## (100)-oriented HfF$_{4}$ surface, reaction Hf* + 4 F* + 2 CH3OH(g) → Hf vacancy + HfF2(OCH3)2(g) + 2 HF(g) at a top Hf atom (originally bonded to 6 F), 1.52 nm² surface cell
rev-vdW-DF2//r2SCAN+rVV10 results
remark: r2SCAN+rVV10 missed its lab check on which materials etch
overall ΔE per removed atom: 3.44 eV

## ScF$_{3}$(100) surface at a six-coordinate site, reaction Sc* + 3 F* + Sn(acac)2(g) → Sc vacancy + ScF2(acac)(g) + SnF(acac)(g) at a top Sc atom (originally bonded to 6 F), 1.62 nm² surface cell
HSE06-D3(BJ)//r2SCAN+rVV10 results
remark: r2SCAN+rVV10 missed its lab check on which materials etch; includes a rearrangement of the surface; the vacancy's form may be peculiar to r2SCAN+rVV10
overall ΔE per removed atom: 3.91 eV